| Crystal | Symmetry | Case | Method | Remark | Result |
|---|---|---|---|---|---|
| Sc4SbS3 | P6_3/mmc | Mn substituting for Sb, 1-in-6 replacement | HSE06 | - | near-Fermi-level density of states (DOS, window half-width ≈ 0.4 eV) 0.382 states/eV per atom; spin polarization P close to the Fermi level 0.12 %; cell spin magnetic moment 4.454 μB; largest on-site spin moment 4.738 μB |
| Ba3Ni2O6 | I4/mmm | - | WC | - | near-Fermi-level density of states (DOS, window half-width ≈ 0.4 eV) 0.715 states/eV per atom; spin polarization P close to the Fermi level -8.48 %; largest on-site spin moment 0.775 μB |
| WMo5Al2 | P-4m2 | neutral Mo-on-Al antisite defect, simulation box of 32 atoms | PBEsol | - | near-Fermi-level density of states (DOS, window half-width ≈ 0.4 eV) 0.521 states/eV per atom |
| Ba3Pd4Au4 | I-42m | neutral N interstitial defect, simulation box of 33 atoms | PBEsol | doubtful: the average over energy may be far from the value at the Fermi level itself, and can even change the other way | near-Fermi-level density of states (DOS, window half-width ≈ 0.4 eV) 0.277 states/eV per atom |
| Ru3Pd3Al4Ga2 | C2/m | - | SG4 | - | near-Fermi-level density of states (DOS, window half-width ≈ 0.4 eV) 0.243 states/eV per atom |
| CaHfZrIr2 | I-4m2 | - | WC | - | near-Fermi-level density of states (DOS, window half-width ≈ 0.4 eV) 0.636 states/eV per atom |
| HfTi2N | Cmmm | Cr substituting for Ti, 1-in-18 replacement | WC | - | near-Fermi-level density of states (DOS, window half-width ≈ 0.4 eV) 0.570 states/eV per atom |
| AgCu6 | R-3 | Pt substituting for Ag, 1-in-4 replacement | rMS-RPBEl | - | near-Fermi-level density of states (DOS, window half-width ≈ 0.4 eV) 0.317 states/eV per atom |
| Y2Zr2N3 | P-1 | neutral N vacancy (next to 3 Y and 3 Zr), simulation box of 35 atoms | HISS | - | near-Fermi-level density of states (DOS, window half-width ≈ 0.4 eV) 0.335 states/eV per atom |
| Pt2Bi3Te | P-3 | - | HLE17 | - | near-Fermi-level density of states (DOS, window half-width ≈ 0.4 eV) 0.466 states/eV per atom |
| Ca2LaYIr2Zn2 | C2 | - | HSEsol+SOC | - | near-Fermi-level density of states (DOS, window half-width ≈ 0.4 eV) 0.519 states/eV per atom |
| VFe4Au | F-43m | neutral V-on-Fe antisite, 24-atom cell | PBEsol | doubtful | near-Fermi-level density of states (DOS, window half-width ≈ 0.4 eV) 0.776 states/eV per atom; spin polarization P close to the Fermi level -8.51 %; cell spin magnetic moment 21.44 μB; largest on-site spin moment 1.984 μB |